crystal  symmetry  functional  result
SnGe$_{9}$  Imm2  r2SCAN meta-GGA  a 4.077 angstrom; b 20.39 angstrom; lattice parameter c 5.764 angstrom; calculated density 5.353 g/cm3; mean NN distance 2.473 angstrom
HfSi$_{2}$O$_{6}$  C2  DFT (PBEsol)  mean Hf-site bond distance (CN = 4) 1.931 angstrom